SOGGA run on FeMnNi₃ (Cmcm) finished: magnetic moment = 1.6 μB per atom
PBEsol run on Mg₃ZnSTeSe₂ (Amm2), constrained to the Cd₃ZnSTeSe₂ lattice finished: transverse speed of sound in a polycrystal = 2.221 km/s, elastic Debye temperature = 245.8 K
PBEsol run on Ta₂CoCu (I4/mmm) finished: lowest optical phonon at the zone centre (negative if imaginary) = 90.79 cm⁻¹
PBEsol run on Ag₃TlGa₂Se₆ (I4̄) finished: bulk modulus = 56 GPa